First-principles data

crystal & symmetry & case & method & remark & result \\
\hline
Ni substituting for Al at the Σ3 (112)[1-10] symmetric tilt grain boundary in L12 Al3Sc & - & one solute atom per 1.64 nm² & PBEsol & not checked against measurements & lowest segregation energy, referenced to a substitutional site in bulk Al$_3$Sc (negative values favour segregation) -0.21 eV \\
gallium arsenide (GaAs) & F$\bar{4}$3m, #216 & Ga vacancy sitting at the As core of the perfect 60° dislocation, Burgers vector 1/2⟨110⟩, line along ⟨110⟩, glide plane (111), core structure: glide set, with a 5/7 ring and a single period, one defect per 16.0 Å of line & r2SCAN & this method missed its lab check in Si; includes the potential of a charged line, which depends on the cell & E$_b$ to the dislocation (E$_b$ > 0 attractive), E$_F$ at midgap, q$_{core}$ = +1, q$_{bulk}$ = -2 1.84 eV; defect–dislocation binding energy for q = +1, positive for attraction 2.60 eV; defect–dislocation binding energy for q = -1, positive for attraction 2.04 eV \\
the reaction WO2* → WO* + O* on Si-terminated tetragonal WSi2(112) precovered with 16.9 Si per nm² & - & 1.24 nm² cell & RPBE//rev-vdW-DF2 & the surface itself rearranges; an adsorbed state may be short-lived; the layer has a lower arrangement that the search missed; the top lies below the separated reactants or products & activation energy from the adsorbed reactant -0.01 eV \\
single titanium adatom at an A-type step, with its square microfacet, on Mg(0001) & - & - & transition-state theory on PBEsol with r²SCAN+rVV10's prefactor & the same calculation in r2SCAN+rVV10 missed its lab check on barriers; the adatom is metastable, as it's lower once it enters or rearranges the surface & hop frequency per pathway along the bottom of the step at 25 °C 1.7e+07 s⁻¹; hop frequency per pathway along the bottom of the step at 100 °C 1.9e+08 s⁻¹; hop frequency per pathway along the bottom of the step at 250 °C 3.1e+09 s⁻¹; hop frequency per pathway along the bottom of the step at 400 °C 1.4e+10 s⁻¹ \\
additional Be atom in F-doped silica glass (SiOF) with 7% F & - & Fermi level at mid-gap & HSE06 on r²SCAN geometries & not checked against measurements; the glass is a bond-switching model; no lower charge was tried & most stable charge state 0.00 e \\
Li/Sc co-doped zinc-blende ZnO (16.7% Li and 16.7% Sc, as fractions of cation sites) & - & stress-free, one quasi-random Zn32Li8Sc8O48 cell & HSE06 on r²SCAN+rVV10 geometries & not checked against measurements & total energy relative to the wurtzite structure 22.6 meV per formula unit \\
missing oxygen atom with 2 added hydrogen atoms near the GaN(1$\bar{1}$00)/SiO$_2$ interface & - & 0.7 Å into the amorphous SiO2 from interface 1 & r2SCAN & one site in one model; includes a wider rearrangement of the stack; not checked against measurements & binding energy (positive if bound) relative to 2 separate atoms of interstitial H 4.6 Å into the amorphous SiO2 (Fermi level at the VBM of GaN) -0.57 eV; binding energy (positive if bound) relative to 2 separate atoms of interstitial H 4.6 Å into the amorphous SiO2 (Fermi level at mid-gap of GaN) 0.10 eV \\
Si$_{0.5}$Ge$_{0.5}$(100)-(2×1) slab whose dimer atoms each carry one Cl & - & surface Cl atom (bonded to Si of the adsorbate; 2.3 Å above the adsorbate-free surface's top heavy atom) beside reacted SiH3(NiPr2) (split into C6H16ClNSi (with Cl from the slab, with no bond to the surface) and H (on Ge)), coverage 0.82 per nm² & r²SCAN ΔSCF on r²SCAN+rVV10 geometries & its lab check passed, but had no case like this; one random arrangement of the alloy; other products may be lower & binding energy E$_b$ of the chlorine 2p3/2 level with respect to the vacuum level of the surface without adsorbates (calibrated to one measured line) 204.47 eV \\
Sc-doped Σ13 (431)[$\bar{1}$11] symmetric tilt grain boundary in bcc Mo & - & one solute atom per 1.01 nm² & PBEsol & only its sign in r2SCAN was checked against measurements & Rice-Wang change in work of separation per solute atom, solute at its most stable site on either fracture surface (negative if embrittling) -0.63 eV \\
amorphous In-Ga-Zn-O (In:Ga:Zn = 2:1:2) & - & O atom (bonded to 1 In, 1 Ga and 1 Zn; 3.69 Å from the defect) at an O vacancy with one H 2.2 Å away (charge -1; as H on metal; the missing O was bonded to 2 In and 1 Zn; the metals nearest to the vacant site are Zn at 1.7 Å, In at 2.0 Å, In at 2.4 Å, Zn at 2.9 Å and Ga at 3.5 Å) & HSE06 on r²SCAN geometries & such values missed their lab check; a learned potential made the glass; metals trap two of the electrons, and in HSE06 such forms are almost never as stable as charge +1 & oxygen-17 quadrupolar coupling C_Q 5.02 MHz \\
a free-standing (111) film of 10 cation layers cut from polar orthorhombic (Pca21) HfO2 & - & polar axis c, with 1 × (OH⁻ added on the positive face and H⁺ added on the negative face) per 45 Å² cell & r²SCAN+rVV10 & not checked against measurements & separation of cation layers 1 and 2 (layer 1 at the face with positive polarization charge) 2.950 Å; separation of cation layers 2 and 3 (layer 1 at the face with positive polarization charge) 2.933 Å; separation of cation layers 3 and 4 (layer 1 at the face with positive polarization charge) 2.937 Å; separation of cation layers 4 and 5 (layer 1 at the face with positive polarization charge) 2.938 Å; separation of cation layers 5 and 6 (layer 1 at the face with positive polarization charge) 2.938 Å; separation of cation layers 6 and 7 (layer 1 at the face with positive polarization charge) 2.939 Å \\
the transition state of the gas-phase protolysis PtF6 + (CH3)2NNH2 → Pt(CH3N(CH3)NH)F5 + HF & - & singlet path, step 2 of 2 & ωB97X-D3(BJ) & - & r(H–F) for the bond made in the reaction 1.01 Å; H–F Mayer BO (bond made in the reaction) 0.73 \\
the gas-phase abstraction Si(OCH3)4 + O → Si(OCH2)(OCH3)3 + OH & - & - & r²SCAN-D4//ωB97X-D3(BJ) & - & 298 K reaction enthalpy -49.2 kJ mol⁻¹ \\
solid Ta(C5H15N2Si)2Cl3 (C5H15N2Si has SMILES CN(C)[N-][Si](C)(C)C) & - & molecular crystal, space group P21/c, 8 formula units per primitive cell & r²SCAN-D4//rev-vdW-DF2 & the same calculation in rev-vdW-DF2 missed its lab check on differences between like compounds & sublimation energy excluding zero-point and thermal contributions 120.7 kJ mol⁻¹; enthalpy of sublimation at 298 K, estimated as the static sublimation energy minus 2RT 115.8 kJ mol⁻¹; D4 dispersion contribution to the static sublimation energy 74.5 kJ mol⁻¹ \\
amorphous In-Ga-Zn-O (In:Ga:Zn = 1:3:2) & - & O atom (neighbours Ga at 1.94 Å (which has 4 O), Zn at 1.98 Å (4 O), Ga at 1.99 Å (6 O); 2.19 Å from the defect) at an O vacancy (charge 0; the missing O was bonded to 3 Ga; nearest metals Ga at 1.6 Å, Ga at 2.5 Å, Zn at 2.6 Å, Ga at 2.6 Å and Ga at 3.3 Å), 1 eV broadening, energy scale calibrated to ZnO's measured peak & LAK with a full core hole on r²SCAN geometries & such values missed their lab check; a learned potential made the glass & O K-edge absorption threshold (taken at a cross-section of 0.25 Mb) 531.72 eV; O K-edge XAS centroid (528–548 eV) 538.47 eV; photon energy of the 1st of 3 absorption maxima at the oxygen K edge 533.9 eV; O K-edge photoabsorption peak location (no. 2 of 3) 536.2 eV; O K-edge photoabsorption peak location (no. 3 of 3) 540.3 eV \\
gaseous Ru(allyl)2(CO) & - & name: bis(allyl)(carbonyl)ruthenium & binary-encounter-Bethe (BEB) theory on G0W0 levels//ωB97X-D3(BJ) & not checked against measurements & Maxwellian-averaged ionization rate coefficient at an electron temperature of 2 eV 1.2e-15 m³/s; Maxwellian-averaged ionization rate coefficient at an electron temperature of 3 eV 7.8e-15 m³/s; Maxwellian-averaged ionization rate coefficient at an electron temperature of 5 eV 4.2e-14 m³/s; Maxwellian-averaged ionization rate coefficient at an electron temperature of 10 eV 2e-13 m³/s \\
indium gallium oxide (amorphous, 1 In per 5 Ga) & - & O atom (neighbours Ga at 1.85 Å (which has 4 O), Ga at 1.87 Å (4 O), Ga at 2.04 Å (5 O); 2.33 Å from the defect) at interstitial H (charge -1; as H on metal; nearest metals Ga at 1.5 Å, Ga at 2.7 Å, Ga at 2.9 Å, In at 3.2 Å and Ga at 3.3 Å) & LAK on r²SCAN geometries & such values missed their lab check; a learned potential made the glass; usually not the lowest form at this charge; includes a lasting rearrangement of the glass & oxygen-17 quadrupolar coupling C_Q 4.90 MHz; EFG asymmetry parameter η 0.62 \\
α-alumina & R$\bar{3}$c, #167 & Co replacing Al (Co$_\text{Al}$), charge +1, spin 1/2, about C3 symmetry, nucleus: Al with 6 O at 1.83 to 2.01 Å, 2.64 Å from the atom with the most spin & HSE06 & the isotropic part lacks core polarization & ²⁷Al Fermi contact coupling A$_{iso}$ 7.50 MHz; b(²⁷Al) = (A$_∥$ − A$_{iso}$)/2 1.56 MHz \\
amorphous In-Ga-Zn-O (In:Ga:Zn = 1:2:1) & - & O atom (bonded to 1 Ga and 2 Zn; 3.24 Å from the defect) at an O vacancy (charge 0; the missing O was bonded to 1 In and 2 Ga; nearest metals Ga at 1.6 Å, Ga at 1.6 Å, In at 2.9 Å, Ga at 3.1 Å and Zn at 3.1 Å) & LAK on r²SCAN geometries & such values missed their lab check; a learned potential made the glass & oxygen-17 quadrupolar coupling C_Q 4.16 MHz \\
amorphous SiO$_2$ (low density) & - & reaction Si-O + HCl → Si-Cl + H-O of one molecule with one Si-O bond, at one 1.62 Å bond picked for a low transition state, with the attacked Si bonded to 4 O, and the leaving O to 2 Si at an angle of 123° to the bond & rev-vdW-DF2 on r²SCAN+rVV10 geometries & barely checked against measurements; the glass is a bond-switching model; probably about 0.2 eV too low, to judge by coupled cluster on molecules; the attacked bond doesn't fully break & TS energy (relative to the isolated molecule and bare glass) 0.55 eV; E$_{act}$ with respect to the molecule's most favorable state next to the bond 0.89 eV \\
rutile tin dioxide & P4$_2$/mnm, #136 & Cu replacing Sn (Cu$_\text{Sn}$), net spin 2 μB at charge -1 and 1 μB at charge -2 & r2SCAN & one charge would lose its carrier to a band; such energies were too low in their lab check & vertical optical transition energy for electron ionization at q = -2 0.34 eV; vertical emission energy for recombination of a valence band hole with the defect in charge state -2 1.44 eV \\
tantalum trialuminide (TaAl$_3$) & I4/mmm, #139 & D022 structure, under a constant hydrostatic pressure of 8 GPa, in shear on (001) along [010], other stresses relaxed, stress and strain counted from the hydrostatic state & r2SCAN & not checked against measurements; in r2SCAN an instability sets in before the peak & ideal shear strength (first maximum of the true stress) 23.8 GPa; engineering shear strain at peak shear stress 28 % \\
S-covered CoSi$_2$(111), Si-Co-Si trilayer terminated (16.4 S per nm², starting from the bare surface) & - & removal of one surface atom as Co(g), 1.10 nm² cell & r²SCAN+rVV10 & not checked against measurements; a rebuilt layer, which a real surface needn't reach; an upper bound & energy required for removal at the least strongly held site found, any ligands being taken from the surface 5.41 eV \\
Pca2₁ HfO$_2$ with Sc on 3.12% and P on 3.12% of the cation sites & - & stress-free, one quasi-random Hf30ScPO64 cell & r2SCAN & not checked against measurements & average ion-clamped dielectric constant ε$_∞$ 4.64 \\
wurtzite-phase AlN(0001) layer between two chromium (001) contacts held at the same potential & - & 8 cation planes thick, bcc Cr strained to fit the film, abrupt single-domain model & LDA on r²SCAN+rVV10 geometries & the same calculation in r2SCAN+rVV10 missed its lab check; sensitive to spin; includes any change in the interface's bonding & electron barrier with polarization pointing away from the electrode minus that with it pointing toward the electrode 0.00 eV \\
clean TiN(100) surface & - & C atom (in C9H21O3Ti; bonded to H, O and 2 C; one of 3 alike) of the adsorbed product of the step Ti(OiPr)4 → Ti(OiPr)3* + OiPr*, coverage 0.86 per nm² & r²SCAN on r²SCAN+rVV10 geometries & not fully relaxed in its magnetic state; the product may have lower forms & net Bader charge of the carbon atom in the ground state 0.57 e; spread of initial-state C 1s binding-energy shifts over like sites (maximum minus minimum) 0.18 eV \\
OsAl & Pm$\bar{3}$m, #221 & free-standing [110] NW (diameter 0.8 nm), 16 atoms per repeat, as Al8Os8, 300 K, current along the wire & r2SCAN & not checked against measurements; partly reconstructed from the ideal cut; magnetic here, unlike the bulk, perhaps spuriously; functionals differ widely on its moments; its moments gain little, and may vanish with more k-points & ballistic conductance at E − E$_F$ = -0.2 eV 4.10 G₀; ballistic conductance at E − E$_F$ = -0.1 eV 3.50 G₀; ballistic conductance at E − E$_F$ = +0.1 eV 4.87 G₀; ballistic conductance at E − E$_F$ = +0.2 eV 4.24 G₀ \\
interstitial O in amorphous Ga-Zn oxide (Ga:Zn = 1:5) & - & - & HSE06 (relaxed in HSE06) & a learned potential made the glass; not checked against measurements; it may sooner change its charge at most sites; a lower hop is often missed & standard deviation over sites of the lowest single-hop barrier (charge 0, the O-O bond passes to another pair of O) 0.31 eV \\
the reaction RuCl2(CO)3* → RuCl2(CO)2* + CO* on Ru(0001) precovered with 3.9 C2H5 per nm² & - & 1.02 nm² cell & RPBE//rev-vdW-DF2 & - & activation energy from the adsorbed reactant 0.65 eV; transition-state energy relative to the gas-phase reactant -0.70 eV; E$_{TS}$(covered) − E$_{TS}$(clean), both relative to the gas phase 1.80 eV \\
bare m-WO$_3$(001) surface & - & ordered monolayer of the carboxylic acid C8H8O2 (R-COOH → RCOO* + H*, R = benzyl, H* on a surface anion), 1.84 molecules per nm², 1 per cell & optB88-vdW on rev-vdW-DF2 geometries & not checked against measurements; protons moved, so the layer isn't quite the equation's product & per-molecule reaction energy ΔE$_r$ (from the uncoated surface and gaseous reactant, ΔE$_r$ < 0 favorable) -1.83 eV \\
nitrogen substituting for oxygen together with added hydrogen near the amorphous SiO$_2$/amorphous InGaZnO$_4$ interface & - & 1.1 Å into the amorphous InGaZnO4 from interface 2 & HISS & one site in one model; the defect moves or rebonds away from this site; an unsure charge correction; the passivant doesn't stay bonded at the defect; includes a wider rearrangement of the stack; not checked against measurements & binding energy of H relative to a free H atom (positive if bound), Fermi level at midgap of amorphous InGaZnO$_4$ 3.23 eV \\
GaSb (F-43m) with Mg on 3.12% of the Ga sites (5.5×10²⁰ cm⁻³) & - & periodic array of neutral dopants, at the undoped r2SCAN+rVV10 lattice & r2SCAN & not checked against measurements & calculated strain-only band gap change ΔE$_g$ on doping -0.033 eV \\